At the HSE06 level, Mg<sub>2</sub>SnSiN<sub>4</sub> [I-4, no. 82] shows a theoretical band gap E<sub>g</sub> of 3.42 eV.